Computed values

At the DFT-r2SCAN level, CsWO$_3$F [P-1, triclinic] shows an electronic permittivity by r2SCAN of 2.87. At the DFT-r2SCAN level, ZrWTeO$_8$ [C2, monoclinic] shows an electronic permittivity by r2SCAN of 4.23. According to DFT-r2SCAN, Ta$_2$W$_2$O$_{11}$ [R-3m, rhombohedral] has an electronic permittivity by r2SCAN of 3.98. At the DFT-r2SCAN level, BaBeTe$_2$ [I4/mcm, tetragonal] shows an electronic permittivity by r2SCAN of 7.45. At the DFT-r2SCAN level, RaAg2SiSe4 [I222] shows an electronic permittivity by r2SCAN of 6.34. According to DFT-r2SCAN, Tl$_3$CaHgTa$_3$O$_{14}$ [R-3m, rhombohedral] has an electronic permittivity by r2SCAN of 6.04. At the DFT-r2SCAN level, AgCu$_2$TaTe$_2$S$_2$ [Cmm2, orthorhombic] shows an electronic permittivity by r2SCAN of 6.58. At the DFT-r2SCAN level, K12Hg2BiTe5 [R-3m] shows an electronic permittivity by r2SCAN of 4.29. At the DFT-r2SCAN level, TaCu$_7$P$_4$ [P-43m, cubic] shows an electronic permittivity by r2SCAN of 22.16. According to DFT-r2SCAN, orthorhombic perovskite neodymium cobaltite has an electronic permittivity by r2SCAN of 9.03. According to DFT-r2SCAN, ordered ZnSn$_{0.5}$Ge$_{0.5}$N$_2$ [Pmn2$_1$, orthorhombic] has an electronic permittivity by r2SCAN of 6.27. At the DFT-r2SCAN level, Sr$_3$Ge$_2$Sb$_4$ [Cc, monoclinic] shows an electronic permittivity by r2SCAN of 11.94. When Dy2O3 (phase not stated) is measured, the electronic permittivity is 3.42 (optical-region permittivity, evaporated thin film, amorphous or polycrystalline). According to DFT-r2SCAN, dysprosium oxide [R-3c, rhombohedral] has an electronic permittivity by r2SCAN of 3.92. At the DFT-r2SCAN level, ordered Cd$_{1.5}$Zn$_{3.5}$Cl$_8$ [Pm, monoclinic] shows an electronic permittivity by r2SCAN of 3.47. According to DFT-r2SCAN, CaMg$_2$MoO$_6$ [R3, rhombohedral] has an electronic permittivity by r2SCAN of 4.40. According to DFT-r2SCAN, ZnBe4Se5 [P21] has an electronic permittivity by r2SCAN of 5.75. According to DFT-r2SCAN, AlGeAsO$_6$ [P4$_2$nm, tetragonal] has an electronic permittivity by r2SCAN of 3.81. According to DFT-r2SCAN, NaYP2S6 [C2] has an electronic permittivity by r2SCAN of 4.63. According to DFT-r2SCAN, K$_2$CuVTe$_4$ [Fddd, orthorhombic] has an electronic permittivity by r2SCAN of 9.56. At the DFT-r2SCAN level, InNbMoO$_7$ [P-3, trigonal] shows an electronic permittivity by r2SCAN of 4.04. At the DFT-r2SCAN level, InGa2AlO6 [C2/c] shows an electronic permittivity by r2SCAN of 3.64. According to DFT-r2SCAN, SrCu$_2$O$_2$ [I4$_1$/amd, tetragonal] has an electronic permittivity by r2SCAN of 5.56. According to DFT-r2SCAN, LuAu3O6 [C2/m] has an electronic permittivity by r2SCAN of 6.44. At the DFT-r2SCAN level, Cs6Pb5GaBr18 [P-1] shows an electronic permittivity by r2SCAN of 4.17.